{"formula": "monoclinic Sr4Sn3O10", "sg": "P2_1/c, no. 14", "xc": "DFT-LDA", "remark": "the Ruddlesden-Popper cell can't hold tilts that may lower it", "ε_s (at 0 K)": 15.7}